With SCAN, we obtain for rocksalt hafnium carbide (Fm-3m, #225) a V/N of 12.3 Å³/atom. Calculations on ordered W0.5Mo0.5N (P-6m2, #187) ([1-100], [0001] shear strain component = +1.2%) with optB88-vdW yield a density of states within about 0.2 eV of the Fermi energy of 0.435 states/eV per atom. Calculations on ordered PtSi0.25Ge0.75 (Pm, #6) (under biaxial strain of +3% in the (001) plane) with r²SCAN yield a density of states within about 0.2 eV of the Fermi energy of 0.243 states/eV per atom, a strain energy Es of 19.58 meV per atom and a mean in-plane stress σ∥ (positive = tensile) of 6.226 GPa. Calculations on Mn5Co3N2 (Pmm2, #25) ([010], [100] shear strain component = +1.2%) with LDA (remark: doubtful) yield a density of states within about 0.2 eV of the Fermi energy of 0.811 states/eV per atom, a spin polarization near the Fermi level of 30.33 %, a maximum spin magnetic moment on a single atom of 2.613 μ_B, a strain energy Es of 0.562 meV per atom and a σ_shear of 1.546 GPa.